r2SCAN on HSE06 geometries gives a Cu-for-Si substitution in quartz (SiO2) (P3221) (charge +1, spin 2, about C2 symmetry, nucleus: O with 1 Si at 1.69 Å and 1 Cu at 1.98 Å, 1.98 Å from the atom with the most spin, mean of 2 alike) (remark: a lower, rearranged state exists) a CQ(¹⁷O) of -11.7 MHz and a ∫(ρ↑ − ρ↓) dV over the atom's Voronoi cell of 0.846 electrons.
r2SCAN on HSE06 geometries gives a Mo-for-Hf substitution in baddeleyite-type HfO2 (charge -3, spin 1/2, about C1 symmetry, nucleus: O with 3 Hf at 2.09 to 2.19 Å and 1 Mo at 2.17 Å, 2.17 Å from the atom with the most spin) (remark: this charge is never the stable one) a CQ(¹⁷O) of -1.42 MHz and a ∫(ρ↑ − ρ↓) dV over the atom's Voronoi cell of 0.035 electrons.
r2SCAN on HSE06 geometries predicts that an As-for-Al substitution in α-Al2O3 (charge -1, spin 1/2, about C3 symmetry, nucleus: O with 4 Al at 1.87 to 1.99 Å, 2.9 Å from the atom with the most spin, mean of 3 alike) has a CQ(¹⁷O) of 2.19 MHz and a ∫(ρ↑ − ρ↓) dV over the atom's Voronoi cell of 0.036 electrons.